plutonium(III) oxysulfide (P-3m1, No. 164) (uniaxial ε_[0001] = +2.4%, ε_⊥ = 0) was studied in MACE-MPA-0 (machine-learned potential) (remark: without LO-TO splitting), where its highest phonon wavenumber at q = 0 (without LO–TO splitting) equals 343 1/cm.
Within r²SCAN, Ta3W2Mo3 (Imm2) (+1% biaxial strain in the (010) plane) is found to have a longest center-to-vertex distance in the W coordination polyhedron of 3.234 Å and a perpendicular strain ε_⊥ along the (010) normal of -0.988 %.
Within LDA (VWN), LiAgAl2Se4 (I-42m, No. 121) is found to have a conduction-band effective mass of 0.19 mₑ.
Within r²SCAN, MoGeO4 (Pmmm, No. 47) is found to have a density of electronic states g(E) within roughly 0.4 eV on either side of the Fermi level of 0.267 states/eV per atom, a spin polarisation in the vicinity of the Fermi level of 44.62 %, a largest single-site spin moment (m_max) of 1.489 μ_B and a configurational energy (I41md ordering taken as zero) of 32.81 meV atom⁻¹.
Within HSE, Ti6Co5Ir (Immm, No. 71) (-2% uniaxial strain parallel to [010]) is found to have a volume per atom of 13.8 Å3/atom.
TiWCo6 (Fm-3m, No. 225) was studied in DFT-LDA, where its volume per atom equals 10.8 Å3/atom.
Within DFT-LDA, Au2In4Bi (I4mm, No. 107) is found to have a density of electronic states g(E) within roughly 0.2 eV on either side of the Fermi level of 0.393 states/eV per atom.
Within optB88-vdW, Zr3Ir2RhGa3 (P-62m) is found to have a density of electronic states g(E) within roughly 0.2 eV on either side of the Fermi level of 0.517 states/eV per atom.
Li2LaNi (Cmcm, No. 63) was studied in PET-OMat-S (machine-learned potential) (remark: doubtful: it relaxed to a cell whose proportions differ from the given one's by over 8%), where its ΔE_f equals -0.08 eV/atom.
Within r2SCAN-L, W4Ir2PtAg (Pmm2) (-1% biaxial strain in the (001) plane) is found to have a density of electronic states g(E) within roughly 0.2 eV on either side of the Fermi level of 0.526 states/eV per atom.
MnPdTe (R3m, No. 160) was studied in PBEsol+SOC, where its largest single-site spin moment (m_max) equals 4.076 μ_B and its maximum absolute local orbital moment equals 0.021 μ_B.
Within AM05, MoTa2Nb4 (C2/m, No. 12) is found to have a calculated E_g of 0.00 eV.
WCl3Br (C2/m, No. 12) (at p = 1 GPa) was studied in PBE0, where its calculated E_g equals 1.72 eV.
Within r²SCAN, KIn2TiCl6 (R3, No. 146) (-3% uniaxial strain parallel to [1-100]) is found to have a density of electronic states g(E) within roughly 0.2 eV on either side of the Fermi level of 0.497 states/eV per atom, a spin polarisation in the vicinity of the Fermi level of 100 % and a largest single-site spin moment (m_max) of 0.910 μ_B.
Within TM, Sb4TeSe3Cl4 (P3m1, No. 156) is found to have a calculated E_g of 1.12 eV.
Within EAM (force field), MoCoNi2 (P4/mmm, No. 123) is found to have a volume per atom of 12.0 Å3/atom.
PbZnSe2 (Pmc2_1, No. 26) was studied in MACE-MPA-0 (machine-learned potential), where its ΔE_f equals -0.55 eV/atom.
Sn3Te4 (C2/m, No. 12) (at p = 4.5 GPa) was studied in SevenNet-0 (machine-learned potential), where its volume per atom equals 30.1 Å3/atom.
Within vdW-DF-cx, Sc3Sn (Pm-3m, No. 221) is found to have a density of electronic states g(E) within roughly 0.2 eV on either side of the Fermi level of 2.004 states/eV per atom and a Fermi velocity averaged over the Fermi surface of 1.779 10⁵ m/s.
Within HSE, YNi2P2 (P4/nmm) (on the lattice of YIr2P2) is found to have a density of electronic states g(E) within roughly 0.2 eV on either side of the Fermi level of 0.272 states/eV per atom.
carbon diselenide (P6_3/mmc, No. 194) was studied in HSE12s, where its calculated E_g equals 0.00 eV.
Mn2FePd6 (Fmmm, No. 69) (shear strain of +1.5% between the [100] and [010] directions) was studied in WC (remark: not the ground state), where its net spin moment equals 1.37 Bohr magnetons per atom.
VMn2Ge (P4/mmm) (-1.2% biaxial strain in the (100) plane) was studied in PBEsol+DMFT, where its maximum long-time d-shell magnetic moment in the paramagnetic phase equals 0.512 μ_B, its maximum instantaneous local moment of a d shell equals 1.949 μ_B and its effective mass enhancement equals 1.636.
Na2IrBr6 (Fm-3m) was studied in r²SCAN, where its density of electronic states g(E) within roughly 0.2 eV on either side of the Fermi level equals 0.794 states/eV per atom.